Calculated properties

Ba₂MoN₃ (space group Cmce)
functional: r2SCAN
formation energy: -1.0 eV atom⁻¹

Na₂Zn₂O₃ (space group P4₃2₁2)
functional: r2SCAN
formation energy: -1.6 eV atom⁻¹

Li2TaO3 (space group Immm)
functional: r2SCAN+rVV10
formation energy: -2.6 eV atom⁻¹

KLuGe₂O₆ (space group C2/c)
functional: r2SCAN
formation energy: -2.4 eV atom⁻¹

AgInTe₂ (space group I4̄2d)
functional: r2SCAN
formation energy: -0.4 eV atom⁻¹
experiment: formation enthalpy = -123 kJ/mol

Ca₆Pd₅ (space group C2/m)
functional: r2SCAN
formation energy: -0.6 eV atom⁻¹

L12 TaAl₃
functional: r2SCAN
formation energy: -0.2 eV atom⁻¹
experiment: TaAl3 (I4/mmm): formation enthalpy = -26.1 kcal/mol (298 K)

Sc₂GeS (space group I4₁/amd)
functional: r2SCAN
formation energy: -1.5 eV atom⁻¹